DFT results

1. Li2AgBiCl6 [R3], Pb substituting for Bi, 1 in 4: DFT (r2SCAN) unit cell dimension a 6.663 Å, length of lattice vector c 18.20 Å, average distance from the impurity site to the 6 nearest atoms 2.816 Å, volume change per atom 0.491 %
2. AuNbTi [P4/nmm, No. 129]: hybrid DFT (HSE06) (remark: doubtful: it includes the strain energy of another functional's geometry) enthalpy of formation -0.29 eV/atom
3. V2S [P4/nmm]: rev-vdW-DF2 electronic DOS in a window of about ±0.4 eV centered on the Fermi energy 0.753 states/eV per atom
4. In2Cu2SiS6 [Cc, No. 9], neutral In-on-Si antisite (In_Si), 44-atom supercell: DFT (LDA) calculated largest energy gap near the Fermi level 0.448 eV, calculated energy gap between occupied and unoccupied states 0.000 eV
5. Al15Ag2NiTi3 [Cm, No. 8]: hybrid DFT (HSE06) mean atomic volume 16.1 Å³ per atom
6. NbLiO2 [P63/mmc, No. 194], Al substituting for Nb (Al_Nb), 1 out of 8: DFT (r2SCAN) ΔE_sub 2.36 eV
7. Ni4Co8WTaTi2 [Fmm2, No. 42]: DFT-PBEsol net spin moment 0.21 μ_B/atom
8. PdPt2Fe8Mn [Pm, No. 6], neutral Fe vacancy (V_Fe) (site 1 of 5), supercell size: 24 atoms, reference: pure elements: DFT-PBEsol (remark: not the ground state) formation energy E_f 1.52 eV
9. FeIr2Pd [R-3m], (11-20) surface, 6.7 Å film: vdW-DF (remark: doubtful: it includes the strain energy of another functional's geometry) surface energy γ 2.26 J m-2
10. Fe4RuSi7 [Amm2], far pair: DFT (r2SCAN) electronic DOS in a window of about ±0.4 eV centered on the Fermi energy 0.545 states/eV per atom, energy of the pair relative to the two isolated defects 0.487 eV
11. HfTa2MoC3 [R3m], Pb substituting for Ta (site 1 of 2), 1 in 8: PET-OMat-S (machine-learned potential) ΔE_sub 3.60 eV
12. H2FePO5 [C2/c, No. 15], Mn substituting for Fe (Mn_Fe), 1 out of 4: DFT (LDA) (remark: not the ground state) net spin magnetization integrated over the cell 19 μ_B, maximum site-projected spin moment 4.174 μ_B
13. In4Ag3Ba [P4/mmm, No. 123], Al substituting for In (Al_In), 6.25% Al substitution: DFT (r2SCAN) electronic DOS in a window of about ±0.4 eV centered on the Fermi energy 0.427 states/eV per atom
14. CoCu2 [Fm-3m]: DFT-PBEsol enthalpy of formation 0.74 eV/atom
15. LaNb2O6 [C2/m]: SevenNet-l3i5 (machine-learned potential) compression modulus 121 GPa
16. Cr2TiTe2S4 [Cm, No. 8]: HISS maximum site-projected spin moment 3.060 μ_B
17. MoTiSi3C5 [P3m1, No. 156], Nb substituting for Mo (Nb_Mo), 1 out of 4: hybrid DFT (HSE06) (remark: doubtful: the average over energy may be far from the value at the Fermi level itself, and can even change the other way) electronic DOS in a window of about ±0.4 eV centered on the Fermi energy 0.181 states/eV per atom
18. Mo6CaS8 [R-3, No. 148], Te substituting for S (Te_S) (next to 1 Ca and 3 Mo), 1 out of 16: r2SCAN+D3(BJ) (remark: doubtful: the average over energy may be far from the value at the Fermi level itself, and can even change the other way) electronic DOS in a window of about ±0.4 eV centered on the Fermi energy 0.460 states/eV per atom
19. Hf4SbAs2P [P-6m2], (11-20) surface, 5.6 Å film: DFT (r2SCAN) work function φ 4.17 eV
20. SnY4SiS2 [I-4m2, No. 119]: HISS compression modulus 74 GPa
21. LiAg3Ru2O6 [C2/m], (010) surface, 8.9 Å film: hybrid DFT (HSE06) work function φ 4.72 eV
22. ScMnAsO [P4/nmm], neutral O vacancy, 32-atom cell, from the pure elements: DFT-PBEsol formation energy E_f 4.91 eV
23. CuTaO3 [C2/m], V substituting for Ta (site 1 of 2), 25% V: hybrid DFT (HSE06) unit cell dimension a 9.465 Å, lattice parameter b 8.403 Å, length of lattice vector c 6.846 Å, average distance from the impurity site to the 6 nearest atoms 1.924 Å, volume change per atom -3.679 %
24. Ru5WSc4 [P4/mmm, No. 123]: DFT-PBEsol electronic DOS in a window of about ±0.2 eV centered on the Fermi energy 0.602 states/eV per atom
25. PuZnPd [Imma]: hybrid DFT (HSE06) net spin moment 1.91 μ_B/atom
26. Rb2CuAuI2Br4 [Fmmm]: DFT (LDA) effective mass of electrons 0.46 m0
27. HgCd6Te7 [R3m, No. 160], neutral Cd vacancy (V_Cd) (site 6 of 6), supercell size: 42 atoms, reference: pure elements: MACE-MPA-0+D3(BJ) (machine-learned potential) formation energy E_f 1.50 eV
28. Ta2Pt3S2Se8 [C2/m], sheet, 1 layer: r2SCAN+D3(BJ)-ATM work function φ 5.34 eV
29. Ni2Pt3Ir5 [Cm, No. 8]: SOGGA electronic DOS in a window of about ±0.4 eV centered on the Fermi energy 1.360 states/eV per atom, electron spin polarization in an energy window around E_F -5.69 %, maximum site-projected spin moment 0.298 μ_B
30. Ta2Zr4Si3C2 [C2, No. 5]: DFT (r2SCAN) compression modulus 130 GPa
31. InAgAu [I4mm, No. 107]: MACE-MPA-0 (machine-learned potential) compression modulus 78 GPa
32. Ba3SrPBr5 [Imm2]: optB88-vdW (remark: doubtful) hole effective mass (harmonic mean over directions) 4.849 m0